crystal; symmetry; system; functional; remark; result
TiMoN2; P-6m2; -; PET-MAD-S 1.6 (machine-learned potential); -; "shear modulus (Hill average) 171.6 GPa; Young's modulus (Hill average) 414.7 GPa; elastic constant C11 471.1 GPa; elastic constant C12 157.7 GPa; elastic constant C13 91.64 GPa; elastic constant C33 508.0 GPa"
Co4GeAs; P-6m2; -; DFT (PBE); doubtful; density of states within about 0.2 eV of the Fermi level 0.914 states/eV per atom
Ag2AlInTe4; I-4; -; PBEsol+U; -; calculated band gap 0.55 eV
cubic zirconium mononitride; -; uniaxial [001] strain of -1.6%; SevenNet-l3i5 (machine-learned potential); -; lowest optical phonon at the zone centre (negative if imaginary) 451.9 cm⁻¹
InGa3Se4; P3m1; -; HSEsol; -; calculated band gap 1.27 eV
RuCoPtIr; P4mm; using the RuCoPtNi cell parameters; r2SCAN+rVV10; -; "density of states within about 0.2 eV of the Fermi level 0.847 states/eV per atom; mean Fermi velocity 4.430 10⁵ m/s; spin polarisation near the Fermi level -27.14 %; largest spin moment on one atom 1.682 μB"
GaAl4As5; Cm; uniaxial [001] strain of -1%; GFN1-xTB (tight binding); -; volume 22.0 Å³/atom
W3MoO12; I4mm; uniaxial [110] strain of -1%; PET-OMat-S (machine-learned potential); -; "energy relative to the unstrained cell 0.952 meV/atom; uniaxial stress, positive in tension -2.212 GPa"